Task: estimate the r2SCAN-D4/SMD//B3LYP-D4 result for B-O bond breaking by aqueous HF etchant in a BF2-OSi(OH)3 cluster model of BSG (borosilicate glass) (3 additional explicit water molecules, 1 M etchant, associative mechanism) (remark: this method missed its lab check; the change with temperature is unreliable; rough, as its top isn't a saddle).
Answer: log10 of the Eyring rate constant per bond (s⁻¹) at 80 °C and 1 M etchant -0.1

Task: estimate the r2SCAN+rVV10//rev-vdW-DF2 result for the H-transfer step from adsorbed RuH2 to the Ru(0001) surface, RuH2* → RuH* + H* (remark: the same calculation in rev-vdW-DF2 missed its lab check).
Answer: reaction barrier measured from the adsorbed reactant 0.12 eV

Task: estimate the r2SCAN+rVV10//rev-vdW-DF2 result for the CH3CHC(O)CCHC + O → CH2CHC(O)CCHC + OH reaction with all species adsorbed on Mo(110) (remark: not checked against measurements).
Answer: reaction energy for separately adsorbed reactants and products 0.46 eV

Q: What does r²SCAN give for carbon trapped by the aluminum vacancy in ruthenium monoaluminide (Pm-3m) (C coordinated by 4 Ru and 1 Al)?
A: The C LVM energy (lowest of 3 modes, fixed host) is 59 meV, the C LVM energy (middle of 3 modes, fixed host) is 66 meV and the highest vibrational mode energy ħω of C (host atoms fixed) is 66 meV.

Task: estimate the RPBE//r2SCAN+rVV10 result for the removal of one surface atom as H2O(g) on hydroxylated monoclinic HfO2(-111), with 2.3 terminal OH and 2.3 bridging OH per nm², after adsorbing 3.1 HF per nm² (1.31 nm² cell) (remark: not checked against measurements; an upper bound).
Answer: removal energy at the easiest site found, with any ligands taken from the surface 0.42 eV

Task: estimate the vdW-DF2 result for CF on clean CoSi2(111) with a Si-Co-Si trilayer termination (undissociated, 0.91 molecules/nm²) (remark: at best metastable, as a reacted form is lower in r2SCAN+rVV10; a bond of the surface opens).
Answer: closest bonding distance of adsorbate C to surface Si 2.00 Å

Task: estimate the r2SCAN+rVV10 result for 4H hexagonal GdAlO3 (stress-free, space group P31c) (remark: not checked against measurements; the 4H hexagonal cell's phonons weren't tested).
Answer: smallest lattice constant 5.281 Å, middle lattice parameter 5.281 Å, longest unit-cell edge 8.864 Å, volume per f.u. 53.53 Å^3 and max. displacement from ideal site 0.53 Å

Q: What does HSE06 give for Si incorporated on the Ga sublattice adjacent to O incorporated on the P sublattice in gallium monophosphide (ground-state configuration in each charge state) (remark: the pair may not be bound; not checked against measurements)?
A: The change in defect formation energy at -1.5% volumetric strain under hydrostatic deformation, charge state +2, Fermi level at the VBM is -24 meV, the change in defect formation energy at +1.5% volumetric strain under hydrostatic deformation, charge state +2, Fermi level at the VBM is 15 meV, the formation energy shift for q = +2 at EF = EV under -2% in-plane biaxial strain on (001), energetically preferred orientation is -20 meV, the formation energy shift for q = +2 at EF = EV under +2% in-plane biaxial strain on (001), energetically preferred orientation is 208 meV, the formation enthalpy change of the defect in charge state +2 with uniaxial loading along [110] to -1% strain, preferred orientation, Fermi energy at the valence-band edge is 34 meV and the formation enthalpy change of the defect in charge state +2 with uniaxial loading along [110] to +1% strain, preferred orientation, Fermi energy at the valence-band edge is 42 meV.

Task: estimate the ωB97M-V/SMD//B3LYP-D4 result for aqueous Ge-H bond hydrolysis in Ge(GeH3)(OH)2-H (a Ge model cluster) (+3 explicit H2O, pure H2O, associative) (remark: this method missed its lab check; in ωB97M-V/SMD it lies below a neighboring minimum, so is no barrier from that side).
Answer: free energy of activation from the separated reactants to the first transition state at 25 °C (Ge–O bond formation with 2 hydrogen transfers) 94.3 kJ mol⁻¹

Q: What does PBEsol (partly with r2SCAN force constants) + T-matrix and Boltzmann transport give for a substitutional Cr dopant in elemental silicon (neutral defect with 2 unpaired electrons) (remark: the same calculation in r2SCAN missed its lab check; leaves out scattering by the defect's spin or reorientation; from a small supercell, whose images affect the defect strongly)?
A: The κL at 300 K with 1 × 10¹⁷ defects/cm³ is 131 W m⁻¹ K⁻¹, the phononic thermal conductivity at 300 K with 1 × 10¹⁸ defects per cubic centimeter is 128 W m⁻¹ K⁻¹, the lattice thermal conductivity at 300 K for a defect concentration of 1 × 10¹⁹ cm⁻³ is 111 W m⁻¹ K⁻¹, the 300 K lattice thermal conductivity at a defect density of 1E20 cm-3 is 69.5 W m⁻¹ K⁻¹ and the phononic thermal conductivity at 300 K with 1 × 10²¹ defects per cubic centimetre is 28.2 W m⁻¹ K⁻¹.

Q: What does r2SCAN with HSE06 band edges + a hydrogenic model with r2SCAN's band mass give for B on Si's site in zinc-blende GeSi (F-43m) (in the growth that favours it most, with chemical potentials relative to the elements of -0.06 eV for B and 0 eV for Si) (remark: not checked against measurements)?
A: The defect formation energy of the 0 charge state for EF at the valence band edge is 1.32 eV.

Q: What does r2SCAN ΔSCF on r2SCAN+rVV10 geometries give for a surface Al atom (bonded to 5 O, and to O of the adsorbate; 2.0 Å below the adsorbate-free surface's top heavy atom) beside intact adsorbed BuOH on amorphous Al2O3 with 7.2 OH per nm² (coverage 0.90 per nm²) (remark: one small patch, and a learned potential made the glass; the surface is metastable, as it has a lower form)?
A: The Al 2p3/2 core-level shift with respect to the substrate line is 0.77 eV, the Al 2p3/2 CLS in the initial-state approximation, relative to the substrate peak is 0.63 eV and the final-state component of the Al 2p3/2 CLS (referenced to the substrate line) is 0.14 eV.

Task: estimate the rev-vdW-DF2 result for C* on Si-terminated NiSi2(111) (2.0 C/nm², most stable site) (remark: this method missed its lab check on pure metals).
Answer: adsorption energy E_ads of C referenced to CH4(g) − 2 H2(g) (negative when exothermic) 3.32 eV

Q: What does r²SCAN give for an O atom (bonded to 3 In; 3.12 Å from the defect) at interstitial H (charge -1; as H on metal; nearest metals Zn at 1.7 Å, Zn at 1.8 Å, In at 2.1 Å, In at 3.1 Å and In at 3.3 Å) in amorphous In-Ga-Zn oxide (In:Ga:Zn = 2:1:1) (remark: such values missed their lab check; a learned potential made the glass; usually not the lowest form at this charge)?
A: The ¹⁷O C_Q is 3.51 MHz and the quadrupolar asymmetry is 0.17.

Q: What does PBEsol on r2SCAN+rVV10 geometries give for a free-standing (101) film of 4 cation layers cut from anatase (I41/amd) TiO2 (2×1 cell, with 2 NH3 taken up on each face per 39 Å² cell) (remark: not checked against measurements; these methods wrongly put other TiO2 phases below rutile)?
A: The energy relative to bulk rutile (P42/mnm) and isolated NH3 at 0 K is -102.4 meV per cation and the excess energy of the underlying bulk polymorph over bulk rutile (P42/mnm) is -63.4 meV per cation.

Task: estimate the PBEsol on r2SCAN geometries result for substitutional Ge on the Al site at the (111) intrinsic stacking fault in aluminium arsenide (F-43m) (q = +1) (remark: not checked against measurements).
Answer: dopant segregation energy at the site closest to the fault plane, taken from the side of the polar fault with the lower dopant energy, negative values meaning segregation is favored 0.040 eV and minimum segregation energy over sites near the planar fault, for the side of the polar fault on which the defect has the lower energy, negative if bound to the fault 0.016 eV

Task: estimate the r2SCAN molecular dynamics result for the recoil ejection of O from the surface of initially bare W(110), then modified (added O: 3.5 per nm²) (kick along the outward normal to the O atom, which has 3 O-W bonds to the surface and is outermost, 0.85 nm² cell at 0 K, one trajectory after a recoil of 7.79 eV).
Answer: perpendicular kinetic energy E⊥ of O at 5.76 fs 6.14 eV, perpendicular kinetic energy E⊥ of O at 12.8 fs 3.35 eV, perpendicular kinetic energy E⊥ of O at 22.95 fs 1.53 eV, perpendicular kinetic energy E⊥ of O at 34.67 fs 0.90 eV, perpendicular kinetic energy E⊥ of O at 52.25 fs 0.56 eV and perpendicular kinetic energy E⊥ of O at 73.25 fs 0.40 eV

Q: What does LAK on r2SCAN geometries give for an O atom (bonded to 2 In and 2 Zn; 3.08 Å from the defect) at interstitial H (charge -1; as H on metal; nearest metals In at 1.8 Å, In at 2.9 Å, Zn at 3.3 Å, In at 3.4 Å and Zn at 3.5 Å) in underdense amorphous InGaZnO4 of density 5.24 g/cm³ (remark: such values missed their lab check; a learned potential made the glass; usually not the lowest form at this charge)?
A: The ¹⁷O C_Q is 1.77 MHz.

Task: estimate the HSE06 result for Cr incorporated on the In sublattice in indium monoantimonide (remark: this method missed its lab check).
Answer: most positive thermodynamically stable charge state 0.00 e and minimum stable charge q_min -1 e

Q: What does r2SCAN+rVV10 with HSE06 band edges give for Ag at an interstitial site in α-tin(II) oxide (P4/nmm) (remark: a lower state may be missing; this method missed its lab check)?
A: The most positive thermodynamically stable charge state is 1 e and the minimum stable charge q_min is 0.00 e.

Task: estimate the r2SCAN on HSE06 geometries result for Fe at an interstitial site in gallium mononitride (charge +2, spin 2, about Cs symmetry, nucleus: Ga with 4 N at 1.93 to 1.99 Å, 3.91 Å from the atom with the most spin) (remark: the isotropic part lacks core polarization; in a test radical the isotropic part was over 25% off the all-electron value).
Answer: gallium-69 contact hyperfine constant 23.1 MHz and anisotropic part (A∥ − a_iso)/2 of the ⁶⁹Ga hyperfine interaction 2.00 MHz

Task: estimate the r2SCAN molecular dynamics result for the recoil ejection of Cl from the surface of copper (110) (clean starting surface, added chlorine coverage 8.4 nm⁻²) (momentum imparted along the outward normal to the topmost atom, Cl, held to the surface by 2 Cl-Cu bonds, 0.72 nm² surface cell at 0 K) (remark: this method missed its lab check on differences between elements' cohesive energies).
Answer: threshold recoil energy Eth 3.86 eV and threshold recoil energy divided by the unrelaxed removal energy 1.10

Q: What does ωB97M-V/SMD//B3LYP-D4 give for the aqueous cleavage of the Si-C bond of SiF3-CH3 (a cluster model of a low-k organosilicate) by HF2⁻ (6 further explicit waters, etchant at 1 mol/L, associative path) (remark: this method missed its lab check; the change with temperature is unreliable)?
A: The Gibbs energy of activation at 80 °C taken as the largest increase from the reactants or any preceding minimum is 122.6 kJ mol⁻¹ and the log10 of the Eyring rate constant per bond (s⁻¹) at 80 °C and 1 M etchant is -5.3.

Task: estimate the HSE06 result for interstitial F in amorphous In-Ga-Zn oxide (In:Ga:Zn = 1:2:1) (mean over sites, Fermi level at the conduction band minimum, against ½F2) (remark: a learned potential made the glass; not checked against measurements).
Answer: formation energy of the defect in the -1 charge state -3.22 eV